{"compound": "cubic sodium tantalate", "space_group": "Pm-3m, no. 221", "expt.": "NaTaO3 (orthorhombic perovskite, Pnma): band gap 4.0 eV", "method": "DFT (LDA)", "calculated Eg^dir [eV]": 2.922}
{"compound": "CsRbGe2Cl6", "space_group": "P4/mmm", "method": "DFT-PBE", "calculated Eg^dir [eV]": 0.620}
{"compound": "ordered Ge0.5Si2.5N4", "space_group": "Pm, no. 6", "system": "-0.8% uniaxial strain parallel to [100]", "method": "GFN1-xTB (tight binding)", "strain energy per atom [meV per atom]": 0.461, "uniaxial stress (tension positive) [GPa]": -1.586}
{"compound": "MAX-phase Mo2GaC", "system": "(0001) plane strained biaxially by +1.2%", "method": "r2SCAN+rVV10", "density of states N(E) averaged over approximately EF ± 0.2 eV [states/eV per atom]": 0.541}
{"compound": "cubic tungsten trioxide", "system": "[001] axis strained by -4.5%, remaining dimensions unchanged", "method": "vdW-DF-cx", "lowest Γ-point phonon frequency excluding acoustic modes (imaginary reported as negative) [cm-1]": -337.6}
{"compound": "Cu2AlGaO4", "space_group": "P-3m1", "method": "GW (G0W0@PBE)", "calculated Eg^dir [eV]": 3.253}
{"compound": "gamma-copper(I) bromide", "space_group": "F-43m, no. 216", "system": "[110] axis strained by +1.6%, remaining dimensions unchanged", "method": "GFN1-xTB (tight binding)", "strain energy per atom [meV per atom]": 1.354, "uniaxial stress (tension positive) [GPa]": 1.098}
{"compound": "hafnium ditelluride (HfTe2)", "space_group": "P-3m1, no. 164", "system": "under an applied pressure of 8 GPa", "method": "r2SCAN+rVV10", "density of states N(E) averaged over approximately EF ± 0.2 eV [states/eV per atom]": 0.260, "average electron speed at the Fermi level [10⁵ m/s]": 5.924}
{"compound": "Ge7Si9", "space_group": "P3m1", "method": "DFT-r2SCAN", "atomic volume [A^3/atom]": 21}
{"compound": "nickel selenide (NiSe)", "space_group": "Fm-3m, no. 225", "system": "under an applied pressure of 3 GPa", "method": "DFT-PBE", "K0 [GPa]": 128}
{"compound": "HfTaNb2C4 (hafnium tantalum niobium carbide)", "space_group": "P-6m2, no. 187", "system": "-0.75% uniaxial strain parallel to [0001]", "method": "DFT-PBE", "cell length a [Å]": 3.748, "c [Å]": 8.888, "density ρ [g/cm³]": 9.114, "⟨dNN⟩ [Å]": 2.164, "minimum first-shell coordination distance d_min of Ta [Å]": 2.164, "maximum first-shell Ta–neighbour separation r_max [Å]": 2.196}
{"compound": "ThPd2Si2 (thorium palladium silicide)", "space_group": "I4/mmm, no. 139", "system": "(001) plane strained biaxially by +0.8%", "method": "DFT-PBEsol", "calculated band-gap energy [eV]": 0.0}